Crystal, Space group, Method, Computed band gap [eV]
LiNa₂CuO₂, I4/mmm, AM05, 1.6
In₅Al₂As₄P₃, R3m, DD-RSH-CAM, 1.1